[r²SCAN] Mg₀.₅Zn₀.₅SiO₃ orthopyroxene: effective mass of holes in the a direction = 5.9 mₑ, mh* along c = 7.0 mₑ, effective hole mass parallel to b = 19 mₑ
[r²SCAN] BaAu₂Zn₂ [I4/mmm]: shear elastic modulus = 14.6 GPa, E-modulus = 40.8 GPa, ν = 0.39, density = 9.62 g cm⁻³, bulk modulus −V(∂P/∂V) = 62.7 GPa, Ranganathan–Ostoja-Starzewski anisotropy index = 1.4